First-principles data

At the r2SCAN level, an O atom (bonded to 1 In and 3 Ga; 3.47 Å from the defect) at interstitial H (charge +1; as a hydroxyl; nearest metals Ga at 2.4 Å, In at 2.6 Å, In at 2.7 Å, Zn at 2.8 Å and In at 3.0 Å) in amorphous In-Ga-Zn oxide (In:Ga:Zn = 3:1:1) (remark: not checked against measurements; a learned potential made the glass; without the cell's charged background, about 0.2 eV higher per unit of positive charge; with the core hole its sign may differ) shows a ΔE<sub>B</sub>(O 1s, initial state) with respect to the pristine-film O average of 0.46 eV and an initial-state O 1s core-level binding energy shift relative to the same atom in the defect-free structure of -0.01 eV. At the r2SCAN level, an O atom (bonded to 3 In and 1 Zn; to 2 In and 1 Zn without the defect; 2.89 Å from the defect) at interstitial H (charge +1; as a hydroxyl; nearest metals Zn at 2.4 Å, Zn at 2.4 Å, Zn at 2.5 Å, In at 2.7 Å and Zn at 2.7 Å) in a-In-Zn-O (cation ratio In:Zn = 1:5) (remark: not checked against measurements; a learned potential made the glass; without the cell's charged background, about 0.2 eV higher per unit of positive charge; with the core hole its sign may differ) shows a ΔE<sub>B</sub>(O 1s, initial state) with respect to the pristine-film O average of -0.05 eV and an initial-state O 1s core-level binding energy shift relative to the same atom in the defect-free structure of 0.35 eV. According to r2SCAN, an O atom (bonded to 2 In and 2 Ga; 2.73 Å from the defect) at an O vacancy holding one H (charge -1; as H on metal; the missing O was bonded to 1 In, 1 Ga and 2 Zn; nearest metals Ga at 1.8 Å, Zn at 2.1 Å, In at 2.4 Å, Zn at 2.7 Å and Ga at 3.2 Å) in amorphous In-Ga-Zn oxide (In:Ga:Zn = 3:2:1) (remark: not checked against measurements; a learned potential made the glass; it may ionize in a larger cell; metals trap two of the electrons, and in HSE06 such forms are almost never as stable as charge +1; without the cell's charged background, about 0.2 eV higher per unit of positive charge; with the core hole its sign may differ) has a ΔE<sub>B</sub>(O 1s, initial state) with respect to the pristine-film O average of 0.94 eV and an initial-state O 1s core-level binding energy shift relative to the same atom in the defect-free structure of 0.19 eV. At the r2SCAN level, an O atom (neighbours Ga at 1.86 Å (which has 5 O), Ga at 1.89 Å (3 O), In at 2.11 Å (5 O); 2.44 Å from the defect) at an O vacancy (charge 0; the missing O was bonded to 3 Ga; nearest metals Ga at 1.4 Å, Ga at 1.6 Å, Ga at 2.8 Å, Ga at 3.2 Å and Ga at 3.4 Å) in a-In-Ga-O (cation ratio In:Ga = 1:5) (remark: not checked against measurements; a learned potential made the glass; with the core hole its sign may differ) shows a ΔE<sub>B</sub>(O 1s, initial state) with respect to the pristine-film O average of 0.01 eV and an initial-state O 1s core-level binding energy shift relative to the same atom in the defect-free structure of 0.51 eV. At the r2SCAN level, an O atom (bonded to 1 In, 1 Ga and 1 Zn; 3.22 Å from the defect) at an O vacancy (charge +2; the missing O was bonded to 2 In and 2 Ga; nearest metals In at 2.2 Å, Ga at 2.3 Å, Ga at 2.4 Å, In at 2.7 Å and Ga at 3.3 Å) in amorphous InGaZnO4 (remark: not checked against measurements; a learned potential made the glass; without the cell's charged background, about 0.2 eV higher per unit of positive charge; with the core hole its sign may differ) shows a ΔE<sub>B</sub>(O 1s, initial state) with respect to the pristine-film O average of -0.16 eV and an initial-state O 1s core-level binding energy shift relative to the same atom in the defect-free structure of 0.13 eV. According to r2SCAN, an O atom (bonded to 2 In and 1 Ga; 1.74 Å from the defect) at interstitial H (charge +1; as a hydroxyl; nearest metals Ga at 2.7 Å, Ga at 2.7 Å, In at 2.8 Å, In at 2.8 Å and In at 3.0 Å) in amorphous InGaZnO_x (In/Ga/Zn molar ratio 4/1/1) (remark: not checked against measurements; a learned potential made the glass; without the cell's charged background, about 0.2 eV higher per unit of positive charge; with the core hole its sign may differ) has a ΔE<sub>B</sub>(O 1s, initial state) with respect to the pristine-film O average of 0.23 eV and an initial-state O 1s core-level binding energy shift relative to the same atom in the defect-free structure of 0.39 eV. At the r2SCAN level, an O atom (bonded to 2 Ga and 1 Zn; 2.98 Å from the defect) at an O vacancy (charge +2; the missing O was bonded to 2 Ga and 1 Zn; nearest metals Zn at 2.4 Å, Ga at 2.5 Å, Ga at 2.8 Å, Ga at 2.9 Å and Zn at 3.3 Å) in a-Ga-Zn-O (cation ratio Ga:Zn = 2:1) (remark: not checked against measurements; a learned potential made the glass; without the cell's charged background, about 0.2 eV higher per unit of positive charge; with the core hole its sign may differ) shows a ΔE<sub>B</sub>(O 1s, initial state) with respect to the pristine-film O average of 0.02 eV and an initial-state O 1s core-level binding energy shift relative to the same atom in the defect-free structure of 0.21 eV. According to r2SCAN, an O atom (bonded to 1 Ga and 2 Zn; 3.36 Å from the defect) at an O vacancy (charge +2; the missing O was bonded to 3 Zn; nearest metals Zn at 2.1 Å, Zn at 2.7 Å, Zn at 2.7 Å, Ga at 3.2 Å and Zn at 3.3 Å) in amorphous Ga-Zn oxide (Ga:Zn = 1:2) (remark: not checked against measurements; a learned potential made the glass; includes a lasting rearrangement of the glass; without the cell's charged background, about 0.2 eV higher per unit of positive charge; with the core hole its sign may differ) has a ΔE<sub>B</sub>(O 1s, initial state) with respect to the pristine-film O average of -0.27 eV and an initial-state O 1s core-level binding energy shift relative to the same atom in the defect-free structure of 0.28 eV. According to r2SCAN, an O atom (bonded to 2 In and 2 Zn; 3.67 Å from the defect) at an O vacancy (charge +2; the missing O was bonded to 2 In and 2 Zn; nearest metals Zn at 2.2 Å, In at 2.5 Å, Zn at 2.6 Å, In at 2.6 Å and Zn at 3.3 Å) in a-In-Zn-O (cation ratio In:Zn = 1:2) (remark: not checked against measurements; a learned potential made the glass; without the cell's charged background, about 0.2 eV higher per unit of positive charge; with the core hole its sign may differ) has a ΔE<sub>B</sub>(O 1s, initial state) with respect to the pristine-film O average of 0.40 eV and an initial-state O 1s core-level binding energy shift relative to the same atom in the defect-free structure of -0.03 eV. According to r2SCAN, an O atom (neighbours Ga at 1.81 Å (which has 4 O), Ga at 1.86 Å (5 O), Ga at 2.15 Å (5 O)) in non-crystalline Ga<sub>2</sub>O<sub>3</sub> (pristine, quenched model 6) (remark: not checked against measurements; a learned potential made the glass) has a ΔE<sub>B</sub>(O 1s, initial state) with respect to the pristine-film O average of -0.55 eV. At the r2SCAN level, an O atom (bonded to 2 Ga and 1 Zn; 2.54 Å from the defect) at an O vacancy holding one H (charge -1; as H on metal; the missing O was bonded to 2 Ga and 1 Zn; nearest metals Ga at 1.6 Å, Ga at 1.6 Å, Zn at 2.3 Å, Ga at 2.9 Å and Ga at 3.1 Å) in amorphous Ga-Zn oxide (Ga:Zn = 5:1) (remark: not checked against measurements; a learned potential made the glass; metals trap two of the electrons; without the cell's charged background, about 0.2 eV higher per unit of positive charge; with the core hole its sign may differ) shows a ΔE<sub>B</sub>(O 1s, initial state) with respect to the pristine-film O average of -0.43 eV and an initial-state O 1s core-level binding energy shift relative to the same atom in the defect-free structure of -0.42 eV. According to r2SCAN, an O atom (bonded to 2 In and 2 Zn; 3.27 Å from the defect) at an O vacancy (charge 0; the missing O was bonded to 3 In; nearest metals In at 1.6 Å, In at 2.0 Å, In at 2.4 Å, Zn at 3.1 Å and In at 3.5 Å) in a-In-Zn-O (cation ratio In:Zn = 2:1) (remark: not checked against measurements; a learned potential made the glass; with the core hole its sign may differ) has a ΔE<sub>B</sub>(O 1s, initial state) with respect to the pristine-film O average of 0.33 eV and an initial-state O 1s core-level binding energy shift relative to the same atom in the defect-free structure of 0.13 eV. At the r2SCAN level, an O atom (bonded to 3 In; 2.62 Å from the defect) at an O vacancy (charge 0; the missing O was bonded to 2 In and 2 Ga; nearest metals Ga at 1.7 Å, In at 2.3 Å, Ga at 2.4 Å, In at 2.5 Å and Ga at 3.5 Å) in a-In-Ga-O (cation ratio In:Ga = 3:1) (remark: not checked against measurements; a learned potential made the glass; the structure isn't a minimum in HSE06; it may ionize in a larger cell; with the core hole its sign may differ) shows a ΔE<sub>B</sub>(O 1s, initial state) with respect to the pristine-film O average of 0.05 eV and an initial-state O 1s core-level binding energy shift relative to the same atom in the defect-free structure of 0.33 eV. According to r2SCAN, an O atom (bonded to 3 In and 1 Ga; to 2 In and 1 Ga without the defect; 2.87 Å from the defect) at an O vacancy holding one H (charge -1; as H on metal; the missing O was bonded to 2 In and 1 Ga; nearest metals In at 1.6 Å, Ga at 1.8 Å, In at 2.2 Å, In at 3.5 Å and In at 3.5 Å) in a-In-Ga-O (cation ratio In:Ga = 2:1) (remark: not checked against measurements; a learned potential made the glass; it may ionize in a larger cell; metals trap two of the electrons, and in HSE06 such forms are almost never as stable as charge +1; without the cell's charged background, about 0.2 eV higher per unit of positive charge; with the core hole its sign may differ) has a ΔE<sub>B</sub>(O 1s, initial state) with respect to the pristine-film O average of 0.16 eV and an initial-state O 1s core-level binding energy shift relative to the same atom in the defect-free structure of 0.31 eV. According to r2SCAN, an O atom (bonded to 3 In and 1 Zn; 3.60 Å from the defect) at two interstitial H from a split H2 (charge 0; as one H on metal and a hydroxyl; the metals nearest to either H are Zn at 1.6 Å, In at 2.7 Å, In at 2.8 Å, Zn at 2.8 Å and In at 3.1 Å) in amorphous InGaZnO_x (In/Ga/Zn molar ratio 2/1/2) (remark: not checked against measurements; a learned potential made the glass; with the core hole its sign may differ) has a ΔE<sub>B</sub>(O 1s, initial state) with respect to the pristine-film O average of 0.23 eV and an initial-state O 1s core-level binding energy shift relative to the same atom in the defect-free structure of 0.48 eV. At the r2SCAN level, an O atom (bonded to 4 In; 2.91 Å from the defect) at interstitial H (charge +1; as a hydroxyl; nearest metals Zn at 2.4 Å, Zn at 2.4 Å, In at 2.5 Å, In at 2.6 Å and In at 2.7 Å) in amorphous In-Ga-Zn oxide (In:Ga:Zn = 2:1:3) (remark: not checked against measurements; a learned potential made the glass; without the cell's charged background, about 0.2 eV higher per unit of positive charge; with the core hole its sign may differ) shows a ΔE<sub>B</sub>(O 1s, initial state) with respect to the pristine-film O average of -0.31 eV and an initial-state O 1s core-level binding energy shift relative to the same atom in the defect-free structure of 0.08 eV. At the r2SCAN level, an O atom (bonded to 3 Ga; to 1 In and 2 Ga without the defect; 3.43 Å from the defect) at an O vacancy (charge +2; the missing O was bonded to 3 Ga; nearest metals Ga at 2.0 Å, Ga at 2.1 Å, Ga at 2.2 Å, In at 3.2 Å and Ga at 3.7 Å) in amorphous In-Ga oxide (In:Ga = 1:2) (remark: not checked against measurements; a learned potential made the glass; includes a lasting rearrangement of the glass; without the cell's charged background, about 0.2 eV higher per unit of positive charge; with the core hole its sign may differ) shows a ΔE<sub>B</sub>(O 1s, initial state) with respect to the pristine-film O average of 0.45 eV and an initial-state O 1s core-level binding energy shift relative to the same atom in the defect-free structure of 0.43 eV. According to r2SCAN, an O atom (bonded to 1 In, 1 Ga and 2 Zn; 3.54 Å from the defect) at an O vacancy holding one H (charge -1; as H on metal; the missing O was bonded to 1 In, 1 Ga and 2 Zn; nearest metals Zn at 1.5 Å, Ga at 1.7 Å, Zn at 2.0 Å, In at 2.6 Å and Ga at 3.5 Å) in amorphous InGaZnO_x (In/Ga/Zn molar ratio 1/3/6) (remark: not checked against measurements; a learned potential made the glass; metals trap two of the electrons, and in HSE06 such forms are almost never as stable as charge +1; without the cell's charged background, about 0.2 eV higher per unit of positive charge; with the core hole its sign may differ) has a ΔE<sub>B</sub>(O 1s, initial state) with respect to the pristine-film O average of 0.04 eV and an initial-state O 1s core-level binding energy shift relative to the same atom in the defect-free structure of -0.17 eV. At the r2SCAN level, an O atom (bonded to 1 Ga and 2 Zn; 3.29 Å from the defect) at interstitial H (charge +1; as a hydroxyl; nearest metals Zn at 2.5 Å, Zn at 2.5 Å, Ga at 2.7 Å, Zn at 2.9 Å and Zn at 3.3 Å) in amorphous Ga-Zn oxide (Ga:Zn = 1:5) (remark: not checked against measurements; a learned potential made the glass; without the cell's charged background, about 0.2 eV higher per unit of positive charge; with the core hole its sign may differ) shows a ΔE<sub>B</sub>(O 1s, initial state) with respect to the pristine-film O average of -0.17 eV and an initial-state O 1s core-level binding energy shift relative to the same atom in the defect-free structure of 0.00 eV. At the r2SCAN level, an O atom (bonded to 1 In and 2 Ga; to 2 In and 2 Ga without the defect; 2.60 Å from the defect) at an O vacancy (charge +2; the missing O was bonded to 3 In and 1 Ga; nearest metals In at 2.1 Å, Ga at 2.2 Å, In at 2.3 Å, In at 2.6 Å and Ga at 3.4 Å) in a-In-Ga-O (cation ratio In:Ga = 1:1) (remark: not checked against measurements; a learned potential made the glass; without the cell's charged background, about 0.2 eV higher per unit of positive charge; with the core hole its sign may differ) shows a ΔE<sub>B</sub>(O 1s, initial state) with respect to the pristine-film O average of 0.67 eV and an initial-state O 1s core-level binding energy shift relative to the same atom in the defect-free structure of 0.49 eV.